When one impact of a neutral 5 eV H atom on CH3-functionalized amorphous SiO2 (4.1 Si-CH3 per nm²) (perpendicular incidence, aimed 0.1 Å off the highest Si atom, path 1.28 Å from H (1.7 Å above the top) and 1.40 Å from C (0.8 Å above the top), substrate at 0 K) is calculated with r2SCAN molecular dynamics (remark: one trajectory, not a mean; a learned potential made the glass), the peak recoil kinetic energy of any single Si atom in the slab is 0.16 eV, the peak recoil kinetic energy of any single C atom in the slab is 0.09 eV and the peak recoil kinetic energy of any single H atom in the slab is 0.06 eV.
We ran r2SCAN molecular dynamics on one impact of a neutral 5 eV F atom on F/Si(100) at a coverage of 13.5 atoms/nm² (starting from the clean p(2×2) buckled-dimer surface) (perpendicular incidence, target point 0.1 Å from the highest Si, line 1.30 Å from F lying 0.8 Å above the top and 1.50 Å from F lying 0.6 Å above the top, substrate at 0 K) (remark: the total energy wasn't well conserved; one trajectory, not a mean) and found that its peak recoil kinetic energy of any single Si atom in the slab is 2.05 eV and its peak recoil kinetic energy of any single F atom in the slab is 2.06 eV.